Calculated properties

Si substituting for Ga near the Si₃N₄/Al₀.₂₅Ga₀.₇₅N interfaces on both polar faces, 1.5 Å deep in Al₀.₂₅Ga₀.₇₅N from interface 2, the N-polar (000-1) face of Al₀.₂₅Ga₀.₇₅N in contact with Si₃N₄, 4-fold N coordinated by TASK (remark: one site in one model; one charge is only metastable; the same calculation in HSE06 missed its lab check) => Et − Ev (+1/-1), Al₀.₂₅Ga₀.₇₅N 3.96 eV